Mo9S2 [I4/mmm]; r2SCAN+rVV10; exfoliation energy: 35.7 meV/Å²; exfoliation energy without the dispersion term: 8 meV/Å²
MnC2H3PO6·2H2O [P2_1/c]; r2SCAN+U+rVV10; exfoliation energy: 51.0 meV/Å²